[r2SCAN-D4//ωB97X-D3(BJ)] the gas-phase dissociative electron attachment e⁻ + HfCl3(OAc) → HfCl2(OAc)⁻ + Cl (remark: not checked against measurements): 0 K thermochemical limit for the reaction = 4.33 eV
[B2GP-PLYP-D3(BJ)//ωB97X-D3(BJ)] gas-phase dissociative electron attachment e⁻ + IrCp(C2Me2)(CO) → Ir(C2Me2)(CO) + Cp⁻, C2Me2: 2-butyne (remark: not checked against measurements): 0 K thermochemical limit for the reaction = 2.22 eV
[B2GP-PLYP-D3(BJ)//ωB97X-D3(BJ)] gas-phase dissociative electron attachment e⁻ + WO2Me → W(O)Me⁻ + O (remark: not checked against measurements): 0 K thermochemical limit for the reaction = 6.33 eV
[PBE0-D3(BJ)//ωB97X-D3(BJ)] gas-phase dissociative electron attachment e⁻ + Ti(OMe)4(OH2) → Ti(OMe)3(OH2) + OCH3⁻ (remark: not checked against measurements): 0 K thermochemical limit for the reaction = 2.35 eV